## zinc-blende SiGe, -2.25% equibiaxial strain in (001), other strain components zero
PBE results
energy relative to the unstrained cell: 12.99 meV/atom
mean in-plane stress, positive in tension: -4.402 GPa

## wurtzite SiC, applied [0001]–[1-100] shear of +3.38%
revPBE results
energy relative to the unstrained cell: 5.674 meV/atom
shear stress: 5.068 GPa

## NaScF4 [No. 174], +1% (11-20) biaxial strain
r2SCAN results
energy relative to the unstrained cell: 0.889 meV/atom
mean in-plane stress, positive in tension: 1.641 GPa

## SnSiO4 [No. 3], -4.5% strain along [010], no Poisson relaxation
rigid-ion Morse (force field) results
energy relative to the unstrained cell: 2.860 meV/atom
uniaxial stress, positive in tension: -1.198 GPa

## TaNb2VO10 [No. 38], +1% (100) biaxial strain
PET-OMat-S (machine-learned potential) results
energy relative to the unstrained cell: 2.295 meV/atom
mean in-plane stress, positive in tension: 2.103 GPa

## NiO [R-3m], +1.2% uniaxial strain along [0001]
rigid-ion Morse (force field) results
energy relative to the unstrained cell: 1.208 meV/atom
uniaxial stress, positive in tension: 3.532 GPa

## Fe2Co3Ni3 [No. 47], +1.5% (001) biaxial strain
SevenNet-0 (machine-learned potential) results
energy relative to the unstrained cell: 2.328 meV/atom
mean in-plane stress, positive in tension: 2.207 GPa

## NbW2 [I4/mmm], -1.6% biaxial strain in the (001) plane
PET-MAD-S 1.6 (machine-learned potential) results
energy relative to the unstrained cell: 9.361 meV/atom
mean in-plane stress, positive in tension: -5.777 GPa

## GeSi3C4 [P3m1], -1.5% biaxial strain in the (0001) plane
LDA results
energy relative to the unstrained cell: 9.186 meV/atom
mean in-plane stress, positive in tension: -9.437 GPa

## Sc2O3 [R3m], -0.5% uniaxial strain along [1-100]
PBEsol results
energy relative to the unstrained cell: 0.130 meV/atom
uniaxial stress, positive in tension: -0.680 GPa

## CdZnO2 [No. 8], -1% (001) biaxial strain
PBEsol results
energy relative to the unstrained cell: 0.942 meV/atom
mean in-plane stress, positive in tension: -1.081 GPa

## In3Ga3As5Sb [No. 6], applied [001]–[010] shear of +1.5%
SevenNet-0 (machine-learned potential) results
energy relative to the unstrained cell: 0.331 meV/atom
shear stress: 0.255 GPa